Calculated properties

| compound | space group | system | theory | remark | result |
|---|---|---|---|---|---|
| zinc-blende GaAs | - | Hf substitutional on Ga (Hf_Ga), charge state q = 0, spin S = 1/2, defect density 1×10²⁰ cm⁻³ | HSE06 (partly with r²SCAN force constants) + T-matrix and Boltzmann transport | the same calculation in r2SCAN missed its lab check; leaves out scattering by the defect's spin or reorientation; from a small supercell, whose images affect the defect strongly; the force constants are rough | mean rate of pure mass-difference scattering of phonons by defects at 0.5 THz 0.028 ns⁻¹; mean rate of pure mass-difference scattering of phonons by defects at 1 THz 0.70 ns⁻¹; mean rate of pure mass-difference scattering of phonons by defects at 1.5 THz 12 ns⁻¹; mean rate of pure mass-difference scattering of phonons by defects at 2 THz 63 ns⁻¹; mean rate of pure mass-difference scattering of phonons by defects at 3 THz 22 ns⁻¹; mean rate of pure mass-difference scattering of phonons by defects at 4 THz 6.5 ns⁻¹ |
| α-cristobalite SiO₂(101) with 4.9 single silanols per nm² after addition of 3.7 HF per nm² | - | recoil ejection of HF from the surface, HF kicked as a whole along the outward surface normal, no covalent bonds to the surface, F 0.45 Å below the highest atom, 1.63 nm² cell, 0 K | PBEsol on r²SCAN geometries | not checked against measurements | unrelaxed binding energy of HF (cost of removal as a neutral unit, all atoms fixed) 1.38 eV |
| Re at the coincidence interface of Cu(111) with Ta-terminated WC-type TaN(0001) | - | one solute atom per 0.66 nm², matched at 4:3 surface cells, rotated by 30°, TaN strained by -0.6% and -0.6% | RPBE | the same calculation in r2SCAN missed its lab check; an idealized interface, with no sites tried inside the TaN; the conductor would break within itself first | Rice-Wang change in work of separation per solute atom, solute on the TaN fracture surface (negative if embrittling) 0.12 eV |
| adsorbate-free Co(0001) | - | O atom (bonded to C, and to 2 Co of the surface) of intact adsorbed tBuCOOH, coverage = 1.19/nm2 | r²SCAN ΔSCF on r²SCAN+rVV10 geometries | its lab check passed, but had no case like this | O 1s core-level binding energy relative to E_F (calibrated against one experimental peak) 532.62 eV |
| AlH₃(N(CH₃)₃) adsorbed at the mixed Al–Rh termination of RhAl(110) in the presence of 3.0 pre-adsorbed CH₂CHCH₂ per nm² | - | A = 1.01 nm² | optB88-vdW//rev-vdW-DF2 | the same calculation in rev-vdW-DF2 missed its lab check on clean surfaces | adsorption energy ΔE_ads (exothermic negative) -2.23 eV |
| H transfer from adsorbed CH₃OH to the surface, leaving adsorbed CH₃O, on Rh(211) already bearing 1.7 MeCp ligands per square nanometer | - | A = 1.78 nm² | harmonic transition-state theory on rev-vdW-DF2 | this method missed its lab check on clean surfaces' barriers; the layer has a lower arrangement that the search missed; any barrier to entering the layer is left out | log10 of the reactive sticking probability at 300 °C, assuming no blocking by the layer -0.2 |
| interfacial diffusion of Si at the Cu(111)/β-Si₃N₄(0001) coincidence interface | - | 9:1 lattice match, 0° rotation, strains of -0.3% and -0.3% in Si₃N₄ | RPBE | the same calculation in r2SCAN missed its lab check; an idealized interface | segregation energy relative to the most stable site in bulk Cu (negative = favourable) -0.33 eV |
| amorphous In-Zn-O with In:Zn = 1:3 | - | In atom (bonded to 5 O; to 6 O without the defect; 2.58 Å from the defect) at an O vacancy with one H 2.1 Å away (charge -1; as H on metal; the missing O was bonded to 2 In and 2 Zn; the metals nearest to the vacant site are Zn at 1.7 Å, In at 2.0 Å, Zn at 2.3 Å, In at 2.6 Å and Zn at 2.6 Å) | r²SCAN | not checked against measurements; a learned potential made the glass; it may ionize in a larger cell; metals trap two of the electrons, and in HSE06 such forms are almost never as stable as charge +1; without the cell's charged background, about 0.2 eV higher per unit of positive charge; with the core hole its sign may differ | initial-state In 1s binding energy relative to the average for indium in the defect-free film -0.20 eV; initial-state indium 1s core-electron binding energy minus that of the same atom without the defect 0.19 eV |
| amorphous In-Ga-Zn oxide (In:Ga:Zn = 1:1:2) | - | O atom (neighbours Ga at 1.83 Å (which has 4 O), Zn at 1.89 Å (3 O), In at 2.11 Å (5 O); 3.67 Å from the defect) at an O vacancy (charge +2; the missing O was bonded to 1 In and 2 Zn; nearest metals Zn at 2.0 Å, Zn at 2.4 Å, In at 2.7 Å, Ga at 3.1 Å and Ga at 3.5 Å), 1 eV broadening, energy scale calibrated to ZnO's measured peak | LAK with a full core hole on r²SCAN geometries | such values missed their lab check; a learned potential made the glass | E_peak (O K-edge XAS, peak 5 of 5) 542.6 eV |
| sinoite (Si₂N₂O) | - | Pt diffusing interstitially, path: the lowest for long-range travel along one line, charge 0 | HSE06 | not checked against measurements | migration energy barrier 0.70 eV |
| monoclinic HfO₂ | - | vacancy–C complex (V_O–C_O), 4-fold Hf-coordinated O site (mean distance 2.20 Å) and 3-fold Hf-coordinated O site (mean distance 2.08 Å), total magnetic moment 0 μB for q = 0 and 1 μB for q = -1 | HSE06 | such energies were too low in their lab check | vertical emission energy for radiative electron capture at charge state 0 0.15 eV; vertical photoionization energy for electron emission from charge state -1 2.26 eV |
| Co(CH3CH(CH3)NCHCNCH(CH3)CH3)(iPr-dad) adsorbed on Co/Si-terminated CoSi2(110) | - | iPr-dad: 1,4-diisopropyl-1,4-diazabutadiene | r²SCAN+rVV10//rev-vdW-DF2 | the same calculation in rev-vdW-DF2 missed its lab check | formation energy ΔE_f with respect to solid cobalt and gaseous CH₄, NH₃ and H₂ 14.39 eV |
| amorphous Ga-Zn-O with Ga:Zn = 1:5 | - | O atom (bonded to 1 Ga and 3 Zn; 2.90 Å from the defect) at an O vacancy holding one H (charge +1; as H on metal; the missing O was bonded to 1 Ga and 2 Zn; nearest metals Ga at 1.7 Å, Zn at 1.9 Å, Zn at 2.1 Å, Ga at 3.2 Å and Zn at 3.2 Å) | r²SCAN | such values missed their lab check; a learned potential made the glass | NQCC C_Q for ¹⁷O -1.98 MHz; η (EFG) 0.53 |
| aqueous oxidation of the Si-Si bond of Si(BH3⁻)(SiH3)(OH)-SiH3 (a cluster model of silicon with boron) by peracetic acid | - | oxidation in a single elementary step, 1 molar etchant, 3 more waters included explicitly | ωB97M-V/SMD//B3LYP-D4 | this method missed its lab check; the change with temperature is unreliable | Δ‡G at 80 °C (greatest increase from the reactants or any preceding local minimum) 105.1 kJ/mol; log10(k_Eyring/s⁻¹) per bond at 80 °C with 1 mol/L etchant -2.7 |
| 4H-SiC(0001) slab with one H adsorbed on every first-layer Si atom | - | band of the rock of CH3 bonded to N (mixed with the antisymmetric deformation of CH3 bonded to N; the highest in wavenumber of 3 such; 3 modes per cell) at the reacting site after the step Si-H* + Hf(NMe2)4 → Si-Hf(NMe2)3* + HNMe2, simulation cell of 1.0 nm² | r²SCAN+rVV10 | the product may have lower forms | intensity-weighted band centre (harmonic) 1273 cm-1 |
| crystalline silicon (Fd-3m) with 7.7×10²⁰ cm⁻³ of oxygen impurities occupying 1.56% of the lattice sites | - | host at its undoped r2SCAN lattice constants, regularly spaced neutral dopants with local mm2 symmetry, without spin-orbit effects | r²SCAN | not checked against measurements; one dopant per cell can't show mixed charge states | number of mobile carriers per dopant in the bands of the host 0.00 |
| Co(CO)₃(NO)_ads → Co(CO)₃_ads + NO_ads on the Co/Si-terminated (100) face of CoSi (areal density of preadsorbed Si = 13.7 nm⁻²) | - | A = 1.17 nm² | RPBE//rev-vdW-DF2 | an adsorbed state may be short-lived; the surface itself rearranges | forward barrier E_a,fwd, referenced to the adsorbed reactant 0.12 eV |
| polar orthorhombic (Pca21) ZrO2 with Mg on 6.25% of the cation sites and compensating vacancies on 3.12% of the O sites | - | (111) film at 0% biaxial strain, one quasi-random Zr30Mg2O62 cell, uniform polarization reversal through the tetragonal structure | r²SCAN+rVV10 | not checked against measurements; the tetragonal structure is distorted | barrier height for polarization switching 13.5 meV per formula unit; energy of the polarization-reversed state with respect to the starting state, for a fixed dopant arrangement 0.8 meV per formula unit; c-axis spontaneous polarization, half the polarization change on switching 43.9 μC/cm2; OOP spontaneous polarization 25.4 μC/cm2 |
| wurtzite GaN | P6₃mc | vacancy–S complex (V_N–S_N), charge +1, spin 1/2, about C1 symmetry, nucleus: Ga with 4 N at 1.94 to 1.95 Å, 3.16 Å from the atom with the most spin | HSE06 | the isotropic part lacks core polarization | ⁶⁹Ga isotropic hyperfine coupling 53.5 MHz; dipolar hyperfine coupling T(⁶⁹Ga) (A∥ = A_iso + 2T) 4.02 MHz |
| the reaction Ta(CO)2* → Ta(CO)* + CO* on N-terminated ε-TaN(10-11) | - | - | RPBE//rev-vdW-DF2 | this method puts whole depositions too far uphill | reaction energy with each species adsorbed separately 0.92 eV |
| diamond-cubic Ge | - | Li–Al complex (Liᵢ–Al_Ge), C_3v configuration in the 0 charge state, lattice constants fixed at measured values | PBEsol | - | d(Li–Al) at the defect (64-atom host supercell, 1 k-point) 2.555 Å; average distance between the defect Al and its 4 neighbouring Ge atoms in a supercell of 64 lattice sites sampled at a single k-point 2.464 Å |
| IrSi | Pnma | Ni impurity, rich limits from the elemental reference phases or the onset of spontaneous vacancy formation, neglecting secondary compound phases | r²SCAN | this method missed its lab check; this route is in doubt | activation energy for Ir-vacancy-mediated diffusion at equilibrium under Ir-rich conditions, referenced to the most stable site 4.84 eV; equilibrium activation energy for diffusion by the Si vacancy mechanism, relative to its most stable site (Ir-rich limit) 3.57 eV; equilibrium activation energy for diffusion by the Ir vacancy mechanism, relative to its most stable site (Si-rich limit) 3.37 eV; activation energy for Si-vacancy-mediated diffusion at equilibrium under Si-rich conditions, referenced to the most stable site 7.95 eV |
| h-BN | P63/mmc | Be on B's site next to N on B's site, at the measured lattice, charge 0, spin 1/2, about Cs symmetry | HSE06 | - | summed spin population Σρ(B) 0.11 electrons; summed spin population Σρ(Be) 0.01 electrons; summed spin population Σρ(N) 0.88 electrons |
| excess Ag atom in non-crystalline TaB₂ | - | largest interstitial voids as initial sites, relaxed, arithmetic mean over sites | r²SCAN | this method missed its lab check; a learned potential made the glass; other atoms move most in some hops; an estimate, as the glass settled further at some sites; single hops understate the barrier to diffusion | transition-state solution energy for the easiest hop, relative to bulk silver 5.27 eV |